ordered AgGa<sub>0.5</sub>Al<sub>0.5</sub>O<sub>2</sub> (P-3m1) (temperature: 300, carriers: holes, doping: 19) was studied in r2SCAN's bands with HSE06's correction to the gap (without spin-orbit coupling), where its calculated energy gap E<sub>g</sub> of the underlying band structure equals 2.42 eV.